Simulation summary

r2SCAN+rVV10 run on bare GaN(10-10), C atom (in C8H13Pt; bonded to H and 2 C; one of 2 alike) of reacted Pt(MeCp)Me3 (split into C8H13Pt (on Ga and N) and CH3 (on Ga)), coverage 1.01 per nm² (remark: other products may be lower) finished: length of the C–H bond = 1.08 angstrom, min. C-C bond distance = 1.34 angstrom, d_max(C–C) = 1.52 angstrom, height z (z = 0 at the top heavy atom of the adsorbate-free surface) = 1.9 angstrom
r2SCAN+rVV10 run on α-cristobalite SiO2(101) with 4.9 OCH3 per nm², surface C atom (bonded to 3 H, and to C of the adsorbate; 0.2 Å above the adsorbate-free surface's top heavy atom) beside reacted CO (turned into C2H3O (with CH3 from the slab, on O)), coverage 0.61 per nm² (remark: other products may be lower) finished: length of the C–H bond = 1.09 angstrom, bond distance r(C–C) to the adsorbate = 1.50 angstrom
r2SCAN+rVV10 run on clean hexagonal La2O3(0001), C atom (in C2H5S; bonded to 3 H and C) of reacted EtSH (split into C2H5S (on La) and H (on O)), 0.83 nm⁻² coverage (remark: other products may be lower) finished: length of the C–H bond = 1.09 angstrom, C–C bond length = 1.52 angstrom, height z (z = 0 at the top heavy atom of the adsorbate-free surface) = 3.8 angstrom
r2SCAN+rVV10 run on 0.25 ML O(hcp)/Ru(0001)-(2×2), C atom (in C13H17HfO; bonded to 3 H and C; 3.1 Å above the adsorbate-free surface's top heavy atom) of reacted Hf(MeCp)2Me(OMe) (split into C13H17HfO (on O) and CH3 (on Ru)), 0.57 nm⁻² coverage (remark: other products may be lower) finished: length of the C–H bond = 1.09 angstrom, C–C bond length = 1.49 angstrom
r2SCAN+rVV10 run on bare Cu(111), C atom (in C2H6Al; bonded to 3 H and Al; one of 2 alike) of the adsorbed product of the step AlHMe2 → AlMe2* + H*, coverage 1.14 per nm² (remark: the product may have lower forms) finished: length of the C–H bond = 1.09 angstrom, length of the C–Al bond = 1.97 angstrom, height z (z = 0 at the top heavy atom of the adsorbate-free surface) = 3.3 angstrom
r2SCAN+rVV10 run on clean Ge(100)-p(2×2) with buckled dimers, C atom (in C6H14N; bonded to 3 H and C; one of 4 alike) of the adsorbed product of the step SiH3(NiPr2) → SiH3* + NiPr2*, 0.78 nm⁻² coverage (remark: the product may have lower forms) finished: length of the C–H bond = 1.09 angstrom, C–C bond length = 1.53 angstrom, height z (z = 0 at the top heavy atom of the adsorbate-free surface) = 2.0 angstrom
r2SCAN+rVV10 run on hydroxylated anatase TiO2(001), with 4.7 terminal OH per nm², C atom (bonded to 2 H and 2 C; one of 2 alike) of intact adsorbed butanal, coverage 0.78 per nm² (remark: the real surface's full reconstruction is left out; at best metastable, as a reacted form is lower; a bond of the surface opens) finished: length of the C–H bond = 1.10 angstrom, C–C bond length = 1.52 angstrom, height z (z = 0 at the top heavy atom of the adsorbate-free surface) = 1.8 angstrom
r2SCAN+rVV10 run on bare (110)-oriented molybdenum surface, C atom (bonded to H, 2 C and Hf; one of 7 alike) of intact adsorbed Hf(MeCp)2Me(OMe), 0.65 nm⁻² coverage (remark: partly dissociated, with a bond stretched by over 18%; at best metastable, as a reacted form is lower) finished: length of the C–H bond = 1.08 angstrom, min. C-C bond distance = 1.39 angstrom, d_max(C–C) = 1.43 angstrom, length of the C–Hf bond = 2.55 angstrom, height z (z = 0 at the top heavy atom of the adsorbate-free surface) = 3.5 angstrom
r2SCAN+rVV10 run on AlN(0001) with 3/4 ML of F (1 ML = one per top-layer Al atom), C atom (bonded to H and 2 C; C-C 1.39 Å) of intact adsorbed aniline, 1.00 nm⁻² coverage (remark: the slab has an unscreened polarization field; a bond of the surface opens) finished: length of the C–H bond = 1.08 angstrom, height z (z = 0 at the top heavy atom of the adsorbate-free surface) = 1.6 angstrom
r2SCAN+rVV10 run on bare Pt(111), C atom (in CH3; bonded to 3 H, and to Pt of the surface; one of 2 alike) of reacted GaMe3 (split into CH3Ga (on Pt) and 2 × CH3 (on Pt)), coverage 0.94 per nm² (remark: other products may be lower) finished: length of the C–H bond = 1.09 angstrom, carbon–platinum bond distance to the surface = 2.06 angstrom, height z (z = 0 at the top heavy atom of the adsorbate-free surface) = 2.2 angstrom
r2SCAN+rVV10 run on bare cubic TaN(100), distorted, C atom (bonded to 3 H and C; one of 4 alike) of intact adsorbed Zr(NEtMe)4, coverage 0.65 per nm² (remark: the thin slab distorts; the surface is metastable, as it has a lower form) finished: length of the C–H bond = 1.09 angstrom, C–C bond length = 1.53 angstrom, height z (z = 0 at the top heavy atom of the adsorbate-free surface) = 5.9 angstrom
r2SCAN+rVV10 run on amorphous Al2O3 bearing 7.2 OH groups per square nanometer, C atom (bonded to 3 H and C; one of 9 alike) of intact adsorbed Ta(NtBu)(NEt2)3, 0.45 nm⁻² coverage (remark: one small patch, and a learned potential made the glass; the surface is metastable, as it has a lower form; at best metastable, as a reacted form is lower) finished: length of the C–H bond = 1.09 angstrom, C–C bond length = 1.53 angstrom, height z (z = 0 at the top heavy atom of the adsorbate-free surface) = 5.4 angstrom
r2SCAN+rVV10 run on bare (0001)-oriented cobalt surface, C atom (in C5H5Co; bonded to H, 2 C and Co; one of 5 alike) of the adsorbed product of the step Co(C5H5)(CO)* → Co(C5H5)* + CO* (earlier: CoCp(CO)2 dissociates at its bond to CO), 1.19 nm⁻² coverage (remark: the product may have lower forms) finished: length of the C–H bond = 1.08 angstrom, min. C-C bond distance = 1.42 angstrom, d_max(C–C) = 1.43 angstrom, length of the C–Co bond = 2.16 angstrom, height z (z = 0 at the top heavy atom of the adsorbate-free surface) = 3.5 angstrom
r2SCAN+rVV10 run on bare (0001)-oriented titanium surface, C atom (in C5H14NSi; bonded to 2 H and N, and to 3 Ti of the surface) of reacted SiMe3(NMe2) (split into C5H14NSi (on Ti) and H (on Ti)), 0.84 nm⁻² coverage (remark: other products may be lower) finished: length of the C–H bond = 1.11 angstrom, length of the C–N bond = 1.50 angstrom, minimum adsorbate–substrate bond length d(C–Ti) = 2.33 angstrom, length of the longest bond from carbon to surface titanium = 2.44 angstrom, height z (z = 0 at the top heavy atom of the adsorbate-free surface) = 1.9 angstrom